Simulation summary

## Y3Ni7Ge4 (space group C2/m), neutral nickel-on-germanium antisite defect (Ni_Ge) (6-fold site), 28-atom cell
DFT-LDA results
density of states within about 0.4 eV of the Fermi level: 0.726 states/eV per atom

## Ta4Mo3 (space group R3m), (11-20) surface, 4.5 Å film
r²SCAN results
work function: 4.56 eV

## Pd2AuSi4 (space group R-3m)
HISS results
density of states within about 0.4 eV of the Fermi level: 0.243 states/eV per atom

## CeYAg4In2 (space group P4/mmm)
r²SCAN results
density of states within about 0.4 eV of the Fermi level: 0.513 states/eV per atom
spin polarisation near the Fermi level: 26.82 %
largest spin moment on one atom: 0.951 μB

## ScZr9In2 (space group P4/mmm)
HSE results
density of states within about 0.4 eV of the Fermi level: 0.834 states/eV per atom

## Pb5SnSe6 (space group P2/m)
HSE results
formation energy: -0.58 eV/atom

## ZnS (space group P3m1), bismuth dopant on a sulfur site (Bi_S) (site 7 of 8), 1 in 24
HSE results
calculated gap between filled and empty levels: 0.000 eV

## Nb2GaC (space group R-3m), lead dopant on a gallium site (Pb_Ga), 1 in 7
vdW-DF3-opt2 results
substitution energy: 1.06 eV

## Cs3CdH5 (space group I4/mcm)
TASK results
calculated widest gap near the Fermi level: 4.658 eV
calculated gap between filled and empty levels: 4.658 eV

## ordered YOBr0.5I0.5 (space group P4mm), atomically thin sheet, 1 layer
HSE12 results
calculated smallest direct gap: 5.280 eV
hole mass (harmonic mean over directions): 0.454 m_e

## Nb2WSi3C6 (space group P3m1), neutral missing silicon atom (v_Si) (site 1 of 3), 48-atom cell
HSE results
density of states within about 0.4 eV of the Fermi level: 0.236 states/eV per atom

## Ta2Nb5 (110) surface (space group I4/mmm), 4.6 Å film
r²SCAN results
density of states within about 0.2 eV of the Fermi level: 1.362 states/eV per atom